First-principles data

## reaction IrCl4(g) + e⁻ → IrCl3⁻(g) + Cl(g)
B2GP-PLYP-D3(BJ)//ωB97X-D3(BJ) results
remark: not checked against measurements; a ground state's spin is unsure
thermodynamic threshold energy at 0 K: -1.11 eV

## bare silicon (001) surface with a 2×1 reconstruction, band of the torsion of SiH2 bonded to Si (mixed with the rock of SiH2 bonded to Ge and Si; Ge-Si stretch of SiH2 bonded to Ge and Si; the higher in wavenumber of 2 such; one mode per cell) at the reacting site after the step Si2H6(g) → Si2H5* + H* (at the two atoms of one dimer (bare Si and bare Ge)), lateral cell size 2.4 nm²
PBEsol results
remark: the product may have lower forms
harmonic vibrational wavenumber ν̃: 344 1/cm

## wurtzite AlN with In on 16.7% of the cation sites, stress-free, one quasi-random Al40In8N48 cell, uniform polarization reversal through the layered hexagonal structure
r2SCAN+rVV10 results
mean displacement of the anion sublattice relative to the cation sublattice: 1.218 Å
Z* of an anion averaged over its travel: -2.97 e

## amorphous Al2O3 with 7.2 OH per nm², reaction Mo(cht)(CO)3 → Mo(cht)(CO)2* + CO (Mo(cht)(CO)3 = tricarbonyl(cycloheptatriene)molybdenum) at a full inhibitor layer of ethanol (bound by EtOH + OH* → C2H5O* + H2O; 5.4 per nm²), less one molecule per cell,, 1.11 nm² cell
rev-vdW-DF2//r2SCAN+rVV10 results
remark: not checked against measurements; a spectator ligand has slipped on or left its metal; one patch of a glass that a learned potential made; the slab has a lower form
reaction energy with the products still adsorbed, referenced to the separated reactants: 1.85 eV